First-principles data

[r2SCAN] amorphous InGaZnO4 of low density (4.75 g/cm³), Ga atom (neighbours O at 1.84, 1.87 and 1.87 Å; H at 1.62 Å; nearest metal Zn at 3.16 Å; 1.62 Å from the defect) at an O vacancy holding two H (charge 0; as two H on metals; the missing O was bonded to 2 In, 1 Ga and 1 Zn; nearest metals In at 2.0 Å, Ga at 2.3 Å, In at 2.5 Å, Zn at 2.5 Å and Zn at 3.4 Å) (remark: not checked against measurements; a learned potential made the glass; with the core hole its sign may differ): initial-state Ga 1s core-level binding energy shift relative to the Ga average in the defect-free film = 0.29 eV, initial-state chemical shift of the Ga 1s XPS binding energy from the same atom's defect-free value = 0.08 eV